fluorinated hexagonal (wurtzite) ZnO(10-10) with a surface F density of 11.9 nm⁻², surface Zn atom (bonded to 2 O and 2 F, and to O of the adsorbate; 1.0 Å below the adsorbate-free surface's top heavy atom) beside intact adsorbed RuO4, coverage = 0.75/nm2 by PBEsol ΔSCF on r2SCAN+rVV10 geometries (remark: its lab check passed, but had no case like this; the surface is metastable, as it has a lower form; its calibration, in a metal, may not carry over) -> core-level Zn 2p3/2 binding energy (from the vacuum level of the adsorbate-free surface, calibrated to one measured line) 1027.81 eV